formula  symmetry  system  method  remark  a$_{iso}$(⁴⁵Sc) [MHz]  b(⁴⁵Sc) (where A$_∥$ = a + 2b) [MHz]
monoclinic HfO$_2$  #14  scandium–titanium complex ($\mathrm{Sc_{Hf}}$–$\mathrm{Ti_{Hf}}$), charge 0, spin 1/2, about C1 symmetry, nucleus: Sc with 7 O at 2.12 to 2.32 Å, part of the defect, 2.19 Å from the atom with the most spin  hybrid DFT (HSE06)  transition-metal guests' couplings missed their lab check; a lower, rearranged state exists  -12.3  0.47